compound & system & method & remark & reverse activation energy relative to the separately adsorbed products [eV] & apparent activation energy relative to the gas-phase reactant [eV] \\
\hline
the reaction Mo((CH3)3CN)2Cl2* → Mo(CH3C(CH2)(CH3)N)((CH3)3CN)Cl2* + H* on Mo(110) precovered with 6.8 N per nm² & 1.75 nm² cell & rev-vdW-DF2 & this method missed its lab check on clean surfaces' barriers; the surface itself rearranges; the layer rearranges into a higher form than its reference, and a lower one may exist & 1.36 & -2.28 \\